compound & system & functional & remark & Arrhenius activation energy referenced to the adsorbed state at 250 °C [eV] & log10 of the first-order rate constant for reaction of the adsorbed species, in s⁻¹, at 250 °C & log k$_b$ (base 10, backward reaction, s⁻¹) at 250 °C & base-10 logarithm of the reactive sticking coefficient, 250 °C \\
\hline
a-SiO$_2$ with a surface OH coverage of 4.1 per nm² & reaction O-H* + HfI4 → O-HfI3* + HI at a full inhibitor layer of bis(dimethylamino)dimethylsilane (bound by SiMe2(NMe2)2 + H* → SiC4H12N* + C2H7N; 2.1 per nm²), supercell area 1.45 nm², p$_{gas}$ = 10 Pa & transition-state theory on optB88-vdW//r2SCAN+rVV10 & not checked against measurements; one patch of a glass that a learned potential made; the slab has a lower form; with estimated vibrations & 0.52 & 8.1 & 10.3 & -4.7 \\